Calculated properties

Crystal	Case	Theory	Remark	Orders of magnitude by which uptake on Ru(0001) is faster than on SiOCH at 150 °C
bare Ru(0001) vs. methylated amorphous SiO2 standing in for SiOCH, σ(Si-CH3) = 2.8 nm⁻², σ(OH) = 1.4 nm⁻²	initial uptake of tricarbonyl(2,3-dimethylbutadiene)ruthenium after the inhibitor bis(dimethylamino)dimethylsilane (100 Pa; a layer with a one-molecule gap in each cell wherever it stays, which leaves SiOCH with none), p_precursor = 10 Pa	transition-state theory on r²SCAN+rVV10 (no better than guessing on published processes)	this method missed its lab check on sticking probabilities; first steps on ideal surfaces, not a film's selectivity; one patch of a glass that a learned potential made; the slab may have a lower form; this approach missed its lab check on selectivity; uptake on Ru(0001) may be too high; uptake on SiOCH may be too low	13.3